Calculated properties

crystal, symmetry, case, method, remark, result
WNi₅PtCu₅, "Cm, no. 8", at 2.5 GPa, r2SCAN, -, atomic volume 11.6 A^3/atom
Y₂AuPt₃, "P4mm, no. 99", -, r2SCAN, without LO-TO splitting, ω_max(Γ) 176 cm-1
Sc₂CoAs, "Amm2, no. 38", "biaxial ε_∥ = -2.4%, (010) plane", HSE06, -, atomic volume 16.7 A^3/atom
K₂PbMnV₂O₈, "P3̄m1, no. 164", -, PBEsol, -, magnetic moment per atom 0.36 μB/atom
Ta₂Cd, "I4/mmm, no. 139", -, LAK, -, average DOS within approximately ±0.2 eV of the Fermi level 0.964 states/eV per atom; avg. Fermi velocity v_F 3.710 10⁵ m/s
AgNi₃Al₄, "P4/mmm, no. 123", -, HSE06, -, lowest zone-center optical phonon frequency (negative if imaginary) 102.7 cm-1
Sn₃GeO₈, "Pmmm, no. 47", -, rigid-ion Morse (force field), -, atomic volume 11.3 A^3/atom
FeMnO₃, "P2₁/m, no. 11", at 12 GPa, LDA, -, magnetic moment per atom 1.39 μB/atom
C₈H₅NiS₅, "P2₁, no. 4", at 1.5 GPa, r2SCAN+rVV10, -, magnetic moment per atom 0.05 μB/atom
dicobalt boride, "I4/mcm, no. 140", -, OFR2, doubtful: it includes the strain energy of another functional's geometry, formation energy from the elements -0.26 eV per atom
Cu₂AsCl, "P3m1, no. 156", at 1.5 GPa, r2SCAN, -, average DOS within approximately ±0.2 eV of the Fermi level 0.391 states/eV per atom; avg. Fermi velocity v_F 4.797 10⁵ m/s
Ti5S4Se6, C2/m, C2/m order with 53% unlike pairs, r2SCAN+D3(BJ), -, formation energy from the elements -1.41 eV per atom
MoPd, "Pm3̄m, no. 221", -, RPA@r2SCAN, -, formation energy from the elements 0.43 eV per atom
V₂GaC, "P6₃/mmc, no. 194", -, PET-OMAD-S (machine-learned potential), -, formation energy from the elements -0.60 eV per atom
ScIn2Se4, Imma, -, SevenNet-l3i5 (machine-learned potential), -, lowest zone-center optical phonon frequency (negative if imaginary) 29.73 cm-1
V₃MnGa₂C₂, "P3̄m1, no. 164", "P3̄m1 ordering, 17% unlike pairs", PET-OMat-S (machine-learned potential), -, G_VRH 109.7 GPa; Hill-averaged Young's modulus 267.5 GPa; largest normal-mode wavenumber at the simulation cell's Brillouin-zone center 686.5 cm-1; energy relative to the ordered P3m1 structure 0.675 meV atom⁻¹; VRH Poisson's ratio 0.219; longitudinal sound velocity v_l (polycrystalline) 6.832 km/s
W3SSe5, Cm, -, HSE06+D3(BJ), doubtful: it includes the strain energy of another functional's geometry, formation energy from the elements -0.67 eV per atom
Ce₂PdPt₅Al₄, "Cmmm, no. 65", -, PET-OMat-S (machine-learned potential), -, atomic volume 18.2 A^3/atom
Ag₂F₃, "R3̄c, no. 167", R3̄c before relaxation, PET-MAD-S 1.6 (machine-learned potential), -, atomic volume 14.5 A^3/atom
Fe₃PtO, "Pm3̄m, no. 221", FM configuration, LDA, -, atomic volume 10.8 A^3/atom
magnesium indium selenide, "I4̄, no. 82", -, PBEsol, -, G_VRH 14.97 GPa; Hill-averaged Young's modulus 38.23 GPa; C11 37.89 GPa; C12 21.85 GPa; C13 23.85 GPa
CrSi, Pm-3m, -, revTPSS, -, magnetic moment per atom 0.85 μB/atom
TaMoN₂, "Pmm2, no. 25", "Pmm2 ordering, 50% unlike pairs", HISS, -, computed E_gap 0.00 eV
Co₃Pt₅, "Cmmm, no. 65", alternating spin-up and spin-down (100) planes, r2SCAN, doubtful: the reference from which the result counts may be unsound, energy difference ΔE relative to the calculation started from ferromagnetic (FM) order -18.75 meV per Co atom